DFT results

Task: estimate the r2SCAN+rVV10 result for orthorhombic Fr2RaSrBi2 in Pmc21, orthorhombic.
Answer: bulk modulus 18 GPa

Q: What does r²SCAN give for cubic CrMn2Pd in Fm-3m, cubic?
A: The formation energy is -0.2 eV/atom.

Task: estimate the r2SCANh result for tetragonal Rh2WO6 in P42/mnm, tetragonal.
Answer: magnetic moment 0.0 μB/atom

Q: What does spin-polarised G0W0 from HSE06 give for FeVO3 in P21/c (start: HSE06)?
A: The margin from the conduction edge up to the lowest empty d level by G0W0 from HSE06 is 0.00 eV.

Q: What does the learned potential PET-MAD, at its own relaxed structure and not DFT's give for tetragonal Zr2GeN4 in P-4m2, tetragonal?
A: The volume in a learned potential, at its own relaxed structure is 12.42 Å³ per atom, the formation energy in a learned potential, at its own relaxed structures is -1.189 eV per atom and the energy above rivals in a learned potential, at its own relaxed structures is 79 meV per atom.

Q: What does r2SCAN+rVV10 give for hexagonal TlHg3O2F3 in P63mc, hexagonal?
A: The magnetic moment is 0.0 μB/atom.

Task: estimate the r2SCAN+U result for monoclinic CoMnO2(BO3) in P21/c, monoclinic.
Answer: largest atomic moment 2.54 μB, magnetisation 0.00 T and lead of parallel spins over the best other order -7 meV per magnetic atom

Q: What does r2SCAN+U give for triclinic Ti15VO24 in P1, triclinic?
A: The bulk modulus is 194 GPa.

Experiment gives CuMoO4 (P-1) a formation enthalpy of -225 kcal/mol (298 K).
Task: estimate the r2SCAN+U result for CuMoO4-III in P-1.
Answer: formation energy -1.6 eV/atom

Q: What does r²SCAN give for Ba3Fe2B4C4AsP in Aea2?
A: The bulk modulus is 100 GPa.

Task: estimate the r2SCAN+rVV10 result for triclinic Cu2Fe2WS5 in P1, triclinic.
Answer: formation energy -0.5 eV/atom

Task: estimate the r2SCAN+rVV10 result for cubic Cs2TlMnCl6 in Fm-3m, cubic (remark: the magnetic order is undecided).
Answer: largest atomic moment 3.96 μB, magnetisation 0.00 T, size of the spin polarisation at Fermi level 0.00 % and lead of parallel spins over the best other order -2 meV per magnetic atom

Task: estimate the r²SCAN result for orthorhombic Cr6PdGa4 in Cmc21, orthorhombic.
Answer: formation energy -0.1 eV/atom

Task: estimate the r²SCAN result for Rh2FeIn in P4/mmm.
Answer: bulk modulus 192 GPa

Q: What does r²SCAN give for tetragonal Fe2MnGa in P4/mmm, tetragonal?
A: The gain of a spin spiral over the lowest collinear order is 0.0 meV per magnetic atom, the twist of the spin spiral is 0 ° per nm, the angle from collinear of the spiral's nearest spins that turn is 0.00 ° and the share of a twist's cost that competing couplings take away is 70 %.

Task: estimate the r²SCAN result for the (312) surface plane of cubic Nb6NiAl in Pm-3, cubic.
Answer: work function 3.8 eV